Computed values

Task: estimate the DD-PBE0 on HSE06 geometries result for Se on As's site next to a vacancy of Ga in zinc-blende GaAs (F-43m) (charge -1, spin 1/2, about Cs symmetry, nucleus: Ga with 4 As at 2.46 to 2.50 Å, 2.47 Å from the atom with the most spin, mean of 2 alike) (remark: probably depends on the cell's size; the isotropic part lacks core polarization).
Answer: isotropic ⁶⁹Ga hyperfine coupling a 26.9 MHz and axial ⁶⁹Ga hyperfine coupling b (A∥ = a + 2b) 9.38 MHz

Q: What does DFT-PBEsol give for the band of the rock of SiH2 bonded to Cl and Ge (one mode per cell) at the reacting site after the step SiH3Cl(g) → SiH2Cl* + H* (at neighbouring atoms of two dimers in one row (bare Si and bare Ge)) on clean Si(001)-2×1 (2.4 nm² cell) (remark: the product may have lower forms)?
A: The harmonic wavenumber is 449 cm-1.